Pb₂TiZrO₆ in P4/mmm, tetragonal; DFT (PBEsol); volume: 13.1 Å³/atom
Mg₃ZnSe₄ in P4̄3m, cubic, same cell size and shape as ZnCd₃Se₄; DFT (PBE); elastic tensor component C44: 24.84 GPa; Voigt-Reuss-Hill Poisson ratio ν_VRH: 0.269; longitudinal wave velocity of the polycrystalline aggregate: 4.197 km/s; transverse elastic wave velocity in the polycrystal: 2.360 km/s; ΘD (elastic): 257.1 K
HfVO₄ in I4₁md, tetragonal; DFT (PBEsol); crystallographic density Dx: 7.386 g/cm3; mean nearest-neighbor separation: 1.933 Å; length of lattice vector a: 6.598 Å; lattice parameter c: 6.061 Å; average Hf-site bond length (6 nearest neighbors): 2.058 Å
Y₆ScGaN₈ in P2/m, monoclinic; HSE06 hybrid DFT; theoretical band gap: 1.30 eV